First-principles data

ScInSe2 [R-3m] by r²SCAN+rVV10 → computed band gap 0.26 eV
Ni<sub>4</sub>Nb<sub>5</sub>P<sub>4</sub> [I4/m] by r²SCAN+rVV10 → current spin polarization P (majority minus minority) 0.00 %, v<sub>F</sub> (rms) 2.69 10⁵ m/s, ħω_p (minimum over directions) 2.32 eV, electron mean free path–resistivity product λρ_0 23.6 10⁻¹⁶ Ω m², ρλ along the best axis 21.0 10⁻¹⁶ Ω m², (ρλ)_max (worst axis) 25.1 10⁻¹⁶ Ω m²
AgGe<sub>2</sub>SbTe<sub>4</sub> [R3m] by r²SCAN+rVV10 → magnetic moment 0.00 μ_B/atom
Ga<sub>4</sub>GeS<sub>4</sub> (111) [Pa-3] by DFT (r2SCAN) → ionization energy 6.03 eV
Tl<sub>2</sub>Sb<sub>2</sub>O<sub>9</sub>P<sub>2</sub> [Cm] by G0W0 with spin-orbit coupling → computed band gap 5.09 eV
ScS [P63/mmc] by DFT (r2SCAN) → mass per unit volume 3.54 g/cc, formation energy ΔE<sub>cp</sub> relative to the most competing phases 60 meV atom⁻¹, cohesive energy (E<sub>coh</sub>) 5.54 eV per atom, DOS at E<sub>F</sub> 0.54 per eV per atom [experimental value: ScS (Fm-3m): density = 3.66 g/cm³ (x-ray)]
lutetium oxide [C2/m] by PBE0 → computed E<sub>g</sub>^dir 6.38 eV, mass per unit volume 9.36 g/cc, formation energy ΔE<sub>cp</sub> relative to the most competing phases 100 meV atom⁻¹ [experimental value: Lu2O3 (Ia-3): band gap = 5.5 eV; Lu2O3 (cubic, Ia-3): density = 9.41 g/cm³ (298 K)]
AuCu<sub>3</sub>BaTe<sub>2</sub> [P2<sub>1</sub>/m] by DFT (r2SCAN) → ΔH<sub>f</sub> -0.56 eV per atom